Computed values

Mg₅ZrRh₆ intermetallic [Cmmm, #65] was studied in r2SCAN meta-GGA, where its states at the Fermi level equals 0.39 per eV per atom.
Sc2Pt9Au [P4/mmm] was studied in r2SCAN meta-GGA, where its volume equals 15.8 Å³ per atom.
Within r2SCAN meta-GGA, MgNi2Zn2 [P4/mbm] is found to have a bulk modulus of 126 GPa.
Within r2SCAN meta-GGA, LaGaSi (lanthanum gallium silicide) [I4₁md, #109] is found to have an interband ε2 (0.5 eV) of 57, an interband ε2 (0.75 eV) of 41, an interband ε2 (1 eV) of 31, an interband ε2 (1.25 eV) of 27, an interband ε2 (1.5 eV) of 24 and an interband ε2 (2 eV) of 15.
Y₃Rh₃Si₂ (yttrium rhodium silicide) [Pnma, #62] was studied in r2SCAN meta-GGA, where its mean Bader charge (Y) equals 1.67 e, its mean Bader charge (Rh) equals -1.58 e and its mean Bader charge (Si) equals -0.13 e.
Within r2SCAN+rVV10 shifted to the HSE06 gap, HgVO₃ (mercury vanadium oxide) [P1̄, #2] is found to have a refractive index at long wavelengths of 2.43, an electronic permittivity of 5.92, a refractive index at 589 nm of 2.59, a birefringence at long wavelengths of 0.356, a birefringence at 589 nm of 0.455 and a Abbe number of 10.
Within r2SCAN meta-GGA, NiRuTe₄ (nickel ruthenium telluride) [P2₁/c, #14] is found to have an electrons per atom (filled shells, Ni 3d) of 8.7, a band centre from the Fermi level (filled shells, Ni 3d) of -2.40 eV, an electrons per atom (filled shells, Ru 4d) of 7.5, a band centre from the Fermi level (filled shells, Ru 4d) of -2.22 eV, an electrons per atom (filled shells, Te 5s) of 1.8 and a band centre from the Fermi level (filled shells, Te 5s) of -11.89 eV.
Within r2SCAN meta-GGA, Y₆SiP₂Se₃ [C2/m, #12] is found to have a band centre from the Fermi level (filled shells, Se 4p) of -4.61 eV.
Within r2SCAN meta-GGA, C15 Ni₂La [Fd3̄m, #227] is found to have an electrons per atom (filled shells, La 5d) of 2.6, a band centre from the Fermi level (filled shells, La 5d) of -2.81 eV, an electrons per atom (filled shells, La 4f) of 0.3, a band centre from the Fermi level (filled shells, La 4f) of -1.95 eV, an electrons per atom (filled shells, Ni 3d) of 8.8 and a band centre from the Fermi level (filled shells, Ni 3d) of -1.94 eV.
ordered KLiTe₀.₅Se₀.₅ [P4mm, #99] was studied in r2SCAN+rVV10, where its formation energy equals -1.32 eV per atom.
ZnIn₂Bi intermetallic [P4/mmm, #123] was studied in r2SCAN+rVV10, where its interband ε2 (3 eV) equals 7.0 and its interband ε2 (5 eV) equals 1.3.
Within r2SCAN meta-GGA, the Mössbauer hyperfine parameters of 151Eu in Eu₂ZnGa intermetallic [Fm3̄m, #225] is found to have an isomer shift against EuF3 (Eu) of -6.4 mm/s, a quadrupole coupling (Eu) of 1.73 mm/s, a field gradient Vzz (Eu) of 1.38 ×10²¹ V/m² and a field gradient's asymmetry (Eu) of 0.00.